DFT results

GaV₃O₉ (space group C2/c, no. 15) by derived from a search for surface states (r2SCAN) (remark: a learned potential puts a cut that couldn't be used 0.09 J/m² lower) => bulk bandgap retention at the surface with a semilocal functional 88 %
orthorhombic BeSiN₂ by derived from a search for surface states (r2SCAN) => bulk bandgap retention at the surface with a semilocal functional 73 %
BaPo (space group Fm-3m, no. 225) by derived from a search for surface states (r2SCAN+rVV10) => bulk bandgap retention at the surface with a semilocal functional 98 %
Cu2InAlS4 (space group I-4) by derived from a search for surface states (r2SCAN) (remark: may differ on a face or cut of like energy) => bulk bandgap retention at the surface with a semilocal functional 100 %
Bi12SnO20 (space group I23) by derived from a search for surface states (r2SCAN) (remark: may differ on a face or cut of like energy) => bulk bandgap retention at the surface with a semilocal functional 93 %
BaZn2O3 (space group Cmc21) by derived from a search for surface states (r2SCAN) (remark: may differ on a face or cut of like energy) => bulk bandgap retention at the surface with a semilocal functional 99 %